Simulation summary

Pd(111) on Mg2SiO4(100) (olivine structure) / r2SCAN+rVV10 (remark: this method failed a lab check: a work of adhesion's change between two substrates) / ideal work of separation 1.10 J/m^2 / work of adhesion Wad (at most 2γ_metal) 1.10 J/m^2 / contact angle θ 115 °
Tb2O2Te(103)/SiGe(110) stack / r2SCAN+rVV10 / ideal work of separation 1.17 J/m^2 / shortest film–substrate distance 1.77 Å / interface dipole barrier -1.61 eV
Ga(010)/rock salt-type NbN(001) interface / r2SCAN+rVV10 / ideal work of separation 1.56 J/m^2 / work of adhesion Wad (at most 2γ_metal) 1.56 J/m^2 / contact angle θ 80 ° / film–substrate separation 2.48 Å
Bi(0001)/LuMg(111) stack / r2SCAN+rVV10 / ideal work of separation 2.22 J/m^2 / shortest film–substrate distance 2.93 Å / work function of Bi minus that of LuMg 1.18 eV
NiSi(111)/CsAuCl3(112) stack / r2SCAN+rVV10 (remark: this method failed a lab check: work of separation) / ideal work of separation 1.68 J/m^2
Fm-3m TbAs(100) on P4/nmm SnO(001) / r2SCAN+rVV10 (remark: this method failed a lab check: work of separation) / ideal work of separation 0.40 J/m^2
Ru(0001)/cuprite-type Cu2O(111) interface / r2SCAN+rVV10 (remark: this method failed its lab check) / ideal work of separation 2.43 J/m^2 / work of adhesion Wad (at most 2γ_metal) 2.43 J/m^2 / contact angle θ 104 °
Li(110)/Ta-terminated CuAl2-type Ta2B(001) interface / r2SCAN+rVV10 / ideal work of separation 2.25 J/m^2 / work of adhesion Wad (at most 2γ_metal) 1.10 J/m^2 / contact angle θ 0 ° / film–substrate separation 2.52 Å